Simulation summary

r²SCAN gives an O atom (of a hydroxyl; neighbours Zn at 2.00 Å (which has 4 O), In at 2.26 Å (5 O), In at 2.34 Å (6 O); H at 0.980 Å; 0.98 Å from the defect) at interstitial H (charge -1; as a hydroxyl; nearest metals In at 2.4 Å, Zn at 2.4 Å, In at 2.5 Å, Ga at 2.6 Å and In at 3.1 Å) in amorphous In-Ga-Zn oxide (In:Ga:Zn = 3:2:1) (remark: such values missed their lab check; a learned potential made the glass; metals trap two of the electrons, and in HSE06 such forms are almost never as stable as charge +1) a quadrupole coupling C_Q of ¹⁷O of -4.83 MHz and a field-gradient asymmetry η of 0.60.
rev-vdW-DF2 gives Ru/Si-terminated CsCl-type RuSi(110) slab with F in a subsurface interstitial position (5.5 F/nm² adlayer (4 per cell), weakest-bound atom placed in its most stable position 2.15 to 4.3 Å beneath the surface, all others adsorbed) (remark: a host atom moved far off its site; metastable, as a structure with a displaced host atom lies lower) a largest displacement of a host atom (in the cell, from all its F atoms together) of 1.33 Å and a strain energy of the host lattice (in the cell, from all its F atoms together) of 4.53 eV.
RPBE predicts that Pd at the hcp Ru Σ7 (21-30)[0001] symmetric tilt GB (solute concentration at the boundary of 1 atom/0.61 nm²) (remark: the same calculation in r2SCAN missed its lab check) has a segregation energy from a substitutional site in bulk Ru (negative if bound) (most stable site) of -0.79 eV.
G0W0@ωB97X-D3(BJ)//ωB97X-D3(BJ) predicts that gaseous Ru(iPrCp) (name: (isopropylcyclopentadienyl)ruthenium) (remark: not checked against measurements) has a binding energy of occupied level 1 (counted from the highest, with levels of like energy grouped) of 5.4 eV, a binding energy of occupied level 2 (counted from the highest, with levels of like energy grouped) of 6.6 eV, a binding energy of occupied level 3 (counted from the highest, with levels of like energy grouped) of 7.0 eV, a binding energy of occupied level 4 (counted from the highest, with levels of like energy grouped) of 7.1 eV, a binding energy of occupied level 5 (counted from the highest, with levels of like energy grouped) of 7.4 eV and a binding energy of occupied level 6 (counted from the highest, with levels of like energy grouped) of 9.1 eV.
harmonic transition-state theory on RPBE//rev-vdW-DF2 predicts that the reaction SiH2I2* → SiH2I* + I* on Ni/Si-terminated NiSi(111) precovered with 5.2 I per nm² (supercell area of 1.16 nm²) (remark: the layer rearranges into a higher form than its reference, and a lower one may exist; an adsorbed state may be short-lived; the surface itself rearranges) has a log10 of the backward rate constant in s⁻¹ (300 °C, per site at unit coverages) of 4.8.
r²SCAN+rVV10 predicts that Al+V co-substituted HfO2 with the tetragonal P42/nmc structure (cation-site fractions: 9.38% Al, 9.38% V) (no applied stress, one SQS realization with cell contents Hf26Al3V3O64) (remark: this method missed its lab check; the tetragonal cell is distorted, and is tetragonal only on average) has a mean static permittivity (at fixed strain) of 28.2, a lowest principal static permittivity (at fixed strain) of 17.7, a middle principal static permittivity (at fixed strain) of 25.9 and a highest principal static permittivity (at fixed strain) of 41.0.
PBE0-D3(BJ)//ωB97X-D3(BJ) predicts that the gas-phase formation of CuCl and TiCl3I from CuI and TiCl4 via ligand exchange (remark: not checked against measurements) has a reaction enthalpy at 298 K of 53.3 kJ/mol.
RPBE gives a single Co adatom on Ir(111) with a quarter monolayer of C (remark: not checked against measurements; the added element's arrangement is assumed) a hopping diffusion barrier in the easiest direction of 1.457 eV.